* Heusler MnNi2Sb (Fm-3m): GGA-PBEsol unit-cell parameter a 5.969 angstrom, density 9.184 g cm⁻³, average nearest-neighbor distance 2.585 angstrom [experimental value: a = 6 Å (L2_1)]
* monoclinic Ni4Co3Hf2 (C2/m): SevenNet-l3i5 (machine-learned potential) (remark: without LO-TO splitting) highest phonon wavenumber at q = 0 (without LO–TO splitting) 342 cm-1
* monoclinic Bi6S2Te7 (C2/m), -1.5% (100) biaxial strain: r2SCAN+D3(BJ) unit-cell parameter a 21.02 angstrom, lattice parameter b 4.247 angstrom, c 14.06 angstrom, density 7.495 g cm⁻³, average nearest-neighbor distance 2.946 angstrom, minimum distance from Bi to its nearest neighbors 2.721 angstrom
* orthorhombic Co3Ir3WTa (Amm2), at 5 gigapascals: r²SCAN unit-cell parameter a 4.293 angstrom, lattice parameter b 5.375 angstrom, c 9.155 angstrom, density 17.58 g cm⁻³, average nearest-neighbor distance 2.586 angstrom, minimum distance from W to its nearest neighbors 2.559 angstrom
* tetragonal Cd5OTe4 (I-4m2): r2SCAN0 calculated Eg (direct) 2.134 eV
* orthorhombic Ru4Zr2HfGe2Si2 (Immm): HSE ΔHf -0.9 eV per atom
* triclinic Pt13Pd2 (P-1): BEEF-vdW (remark: doubtful: it includes the strain energy of another functional's geometry) ΔHf 0.0 eV per atom
* orthorhombic BiSnAg2Te4 (Imma), Imma configuration, 62% heteroatomic pairs: WC (remark: doubtful: it includes the strain energy of another functional's geometry) ΔHf -0.1 eV per atom
* monoclinic NbHf2CrN4 (C2/m), cell parameters taken from CrTi2NbN4: BLYP magnetic moment 0.1 Bohr magnetons per atom
* orthorhombic Sc2FeSi2 (Immm): SevenNet-0 (machine-learned potential) ΔHf -0.8 eV per atom
* NbTe2 (P63/mmc), +1% biaxial strain in the (0001) plane: LDA density of states N(E) averaged over approximately EF ± 0.4 eV 0.674 states/eV per atom
* hexagonal Ir3YSi2 (P6/mmm): AM05 ΔHf -1.0 eV per atom
* triclinic C18H12F4 (P-1), uniaxial strain ∥ [010]: +2%, transverse dimensions constant: HSE06+D3 calculated energy band gap 2.3 eV
* C40 chromium disilicide, uniaxially strained by -0.5% along [0001]: GW (G0W0@PBE) calculated Eg (direct) 0.681 eV [experimental value: unstrained CrSi2 (P6222): smallest direct gap 0.67 eV (optical absorption)]
* trigonal FeCo (P-3m1): LDA density of states N(E) averaged over approximately EF ± 0.4 eV 1.023 states/eV per atom, spin polarisation of the electronic states near the Fermi level -49.83 %, maximum atom-resolved spin moment 2.573 μ_B [experimental value: FeCo (ordered CsCl type, Pm-3m): ordered moment 3.05 μB (for Fe, approximate)]
* FeRh2Al3 (P4/mmm): r²SCAN unit-cell parameter a 2.930 angstrom, c 8.806 angstrom, density 7.527 g cm⁻³, average nearest-neighbor distance 2.511 angstrom, minimum distance from Fe to its nearest neighbors 2.464 angstrom, longest Fe–neighbour distance in the first coordination sphere 2.464 angstrom